Calculated properties

Q: What does r2SCAN on HSE06 geometries give for F_i–V_Ga in hexagonal gallium nitride (charge +1, spin 3/2, about C3v symmetry, nucleus: Ga with 4 N at 1.94 to 1.96 Å, 4.71 Å from the atom with the most spin, mean of 6 alike) (remark: a state with opposed spins is lower; the ground state is unsure)?
A: The C_Q(⁶⁹Ga) is 2.33 MHz and the integrated spin magnetization in the atom's Voronoi volume is 0.004 electrons.

Task: estimate the DD-PBE0 on HSE06 geometries result for V_Ga in monoclinic gallium oxide (charge +2, spin 3/2, on the Ga site with 4 O at a mean 1.84 Å, about C1 symmetry, nucleus: Ga with 6 O at 1.90 to 2.11 Å, 1.98 Å from the atom with the most spin) (remark: a lower, rearranged state exists; the state is in doubt; the ground state is unsure).
Answer: C_Q(⁶⁹Ga) 17.9 MHz and integrated spin magnetization in the atom's Voronoi volume -0.007 electrons